Computed values

ZnInPS (No. 160) | N12 | lowest zone-center optical phonon frequency (negative if imaginary) 64.58 cm^-1
KRb5Ag2Br4 (No. 12), ε_[100] = -0.75%, uniaxial | GGA-PBEsol (remark: doubtful) | direction-averaged hole mass mh (harmonic mean) 1.473 m₀